{"compound": "NiGeF4", "space_group": "Pmn21, #31", "method": "r2SCAN+U", "ρ [g/cc]": 3.78}
{"compound": "CaLa3Zn4", "space_group": "P4/mmm, #123", "method": "r2SCAN", "V_zz at the Ca nucleus [×10²¹ V/m²]": 0.46, "EFG asymmetry (Ca)": 0.00, "abs(C_Q) for Ca [MHz]": 0.454, "highest zero-field quadrupole resonance frequency of the Ca nuclei [MHz]": 0.097, "V_zz at the Zn nucleus [×10²¹ V/m²]": -0.25, "EFG asymmetry (Zn)": 0.16}
{"compound": "TiO2", "space_group": "C2/m, #12", "method": "r2SCAN", "electron effective mass along [010] [m_0]": 0.98, "electron effective mass at 11° from the a axis [m_0]": 2.6, "effective mass of electrons at an angle of 11° to the normal of the ab plane [m_0]": 9.9, "experimental value": "TiO2 (anatase, I41/amd): electron mass 1 m_e (approximate)"}
{"compound": "RbTlW2O8", "space_group": "P-3m1, #164", "method": "HSE06", "calculated E_g (direct) [eV]": 4.86, "calculated E_gap with SO coupling [eV]": 4.85, "calculated direct band gap with SOC [eV]": 4.85}
{"compound": "CsHgVBr6", "space_group": "C2, #5", "method": "r2SCAN+U+rVV10", "E_above_hull [meV atom⁻¹]": 75, "ρ [g/cc]": 4.30, "ΔE_f with SOC [eV/atom]": -1.062}
{"compound": "Ti4NiGe3", "space_group": "I4/mcm, #140", "method": "r2SCAN", "Ti 3d electron count per atom (filled states)": 3.0, "occupied Ti 3d band center relative to the Fermi level [eV]": -1.85, "Ni 3d electron count per atom (filled states)": 8.9, "occupied Ni 3d band center relative to the Fermi level [eV]": -2.13, "Ge 4s electron count per atom (filled states)": 1.4, "occupied Ge 4s band center relative to the Fermi level [eV]": -9.45}
{"compound": "AcBiOS2", "space_group": "P4/nmm, #129", "method": "r2SCAN", "V_zz at the O nucleus [×10²¹ V/m²]": 1.12, "EFG asymmetry (O)": 0.00, "abs(C_Q) for O [MHz]": 0.692, "highest zero-field quadrupole resonance frequency of the O nuclei [MHz]": 0.208}
{"compound": "Ca5Pb3", "space_group": "P63/mcm, #193", "method": "r2SCAN", "avg. Bader vol. (Ca) [Å³]": 17.3, "avg. Bader vol. (Pb) [Å³]": 59.6}
{"compound": "Sc6WBi2", "space_group": "P-62m, #189", "method": "r2SCAN", "remark": "metallic, and in good metals electrons carry most of the heat", "ratio of bulk to shear moduli (K/G)": 1.60, "v_l [km s⁻¹]": 4.37, "transverse elastic wave velocity v_t [km s⁻¹]": 2.55, "mean sound speed [km s⁻¹]": 2.83, "Debye temperature (Θ_D) [K]": 293, "minimum lattice thermal conductivity κ_min [W/m-K]": 0.64}
{"compound": "Ag2BiMnS4", "space_group": "Pmn21, #31", "method": "r2SCAN", "second-order elastic constant C11 [GPa]": 77.2, "second-order elastic constant C12 [GPa]": 47.9, "second-order elastic constant C13 [GPa]": 47.9, "second-order elastic constant C22 [GPa]": 50.4, "second-order elastic constant C23 [GPa]": 30.3, "second-order elastic constant C33 [GPa]": 64.7}
{"compound": "CuFeV2O7", "space_group": "C2, #5", "method": "r2SCAN+U", "V/N [A^3/atom]": 12.0}
{"compound": "Sc2Ir2Ga3Al", "space_group": "Cm, #8", "method": "r2SCAN", "ħω_p (intraband, unscreened) [eV]": 4.52, "smallest eigenvalue of the unscreened plasma frequency tensor [eV]": 4.17, "lowest plasmon energy [eV]": 17.45, "−ε_1/ε_2 at 633 nm": 0.17, "fraction of incident sunlight absorbed by an opaque specimen [%]": 42, "light transmittance τ_v of a 10 nm layer [%]": 30}
{"compound": "Hf3Ni3As4", "space_group": "I-43d, #220", "method": "r2SCAN", "V_zz at the Hf nucleus [×10²¹ V/m²]": 14.2, "EFG asymmetry (Hf)": 0.00, "abs(C_Q) for Hf [MHz]": 1154, "highest zero-field quadrupole resonance frequency of the Hf nuclei [MHz]": 247, "V_zz at the Ni nucleus [×10²¹ V/m²]": 1.18, "EFG asymmetry (Ni)": 0.00}
{"compound": "CdInF3", "space_group": "C2/m, #12", "method": "r2SCAN+rVV10", "m*_h,b [m_0]": 0.44, "hole eff. mass (4° from a) [m_0]": 0.81, "hole effective mass at 4° from the normal to the ab plane [m_0]": 6.7}
{"compound": "Na2Y3(TeO3)4Cl3", "space_group": "C2/c, #15", "method": "r2SCAN", "second-order elastic constant C46 [GPa]": -7.3}
{"compound": "Ba2Au4Ga3Si", "space_group": "P-4m2, #115", "method": "r2SCAN", "Drude plasma frequency [eV]": 4.25, "r.m.s. Fermi speed [×10⁵ m/s]": 5.32, "ρ·λ [×10⁻¹⁶ Ω m²]": 15.7, "lowest free-carrier plasma energy [eV]": 2.51, "max. plasma freq. [eV]": 4.89, "best-axis ρλ [×10⁻¹⁶ Ω m²]": 11.5}
{"compound": "Mg2Al3", "space_group": "R-3m", "method": "r2SCAN", "interband contribution to ε_2 at 3 eV": 4.5, "interband contribution to ε_2 at 5 eV": 0.97}
{"compound": "SnGe3", "space_group": "P-4m2, #115", "method": "r2SCAN", "Sn 5s electron count per atom (filled states)": 1.3, "occupied Sn 5s band center relative to the Fermi level [eV]": -8.02, "Sn 5p electron count per atom (filled states)": 2.5, "occupied Sn 5p band center relative to the Fermi level [eV]": -3.54, "Ge 4s electron count per atom (filled states)": 1.3, "occupied Ge 4s band center relative to the Fermi level [eV]": -9.23}
{"compound": "Na4Ca2SiAs4", "space_group": "Cc, #9", "method": "r2SCAN+rVV10", "calculated electronic band gap [eV]": 0.92}
{"compound": "RbPTeO5", "space_group": "P-1, #2", "method": "HSE06", "calculated electronic band gap [eV]": 5.31}
{"compound": "Ca4MnF10", "space_group": "R-3m, #166", "method": "r2SCAN+U shifted to the HSE06 gap", "photon energy hν at the 1 per micron onset of direct absorption [eV]": 7.35, "calculated blueshift of the absorption onset from the bandgap [eV]": 0.90, "photon energy hν at the 10 per micron onset of direct absorption [eV]": 8.94, "absorption coefficient at 589 nm from direct transitions [per μm]": 0.00, "η_max of an ideal 0.5 μm thick solar cell (direct transitions only) [%]": 0.0}
{"compound": "Ca2AcPaP4", "space_group": "P2/m", "method": "r2SCAN+rVV10", "first-neighbor distance r(Pa–P) [Å]": 2.75, "first-neighbor distance r(Ca–P) [Å]": 2.90, "first-neighbor distance r(Ac–P) [Å]": 3.02}
{"compound": "Ca2AgF6", "space_group": "P-1, #2", "method": "r2SCAN", "second-order elastic constant C44 [GPa]": 28.6, "second-order elastic constant C55 [GPa]": 44.2, "second-order elastic constant C66 [GPa]": 26.0, "second-order elastic constant C14 [GPa]": -4.4, "second-order elastic constant C15 [GPa]": 1.2, "second-order elastic constant C16 [GPa]": 7.0}
{"compound": "V2RhAl2", "space_group": "I4/mmm, #139", "method": "r2SCAN", "Drude plasma frequency [eV]": 3.95, "r.m.s. Fermi speed [×10⁵ m/s]": 3.99, "ρ·λ [×10⁻¹⁶ Ω m²]": 13.6, "lowest free-carrier plasma energy [eV]": 2.59, "max. plasma freq. [eV]": 4.48, "best-axis ρλ [×10⁻¹⁶ Ω m²]": 10.8}